crystal; symmetry; functional; remark; result
tetragonal MgZrCd; P4/nmm; PET-OMat-S (machine-learned potential); -; ΔH_f -0.11 eV per atom
rhombohedral Cs2Sn2O3; R-3m; GAM; -; Θ_D (elastic) 196.9 K
tetragonal ordered Sc0.25Ga0.5Al0.25N; I-4; PBEsol; -; "lowest Γ-point phonon frequency excluding acoustic modes (imaginary reported as negative) 201.3 cm⁻¹; average high-frequency dielectric constant 5.984; orientationally averaged refractive index in the long-wavelength limit 2.446; birefringence n_∥ − n_⊥ relative to the optic axis 0.012"
tetragonal CuAgIn4; P4/mmm; r2SCAN; without LO-TO splitting; ω_max(Γ) 163 cm⁻¹